At the DFT (r2SCAN) level, Cs3TeO4F [P-43m] (+3% biaxial strain in the (111) plane, other dimensions held) shows a total (electronic + ionic) dielectric constant of 9.4.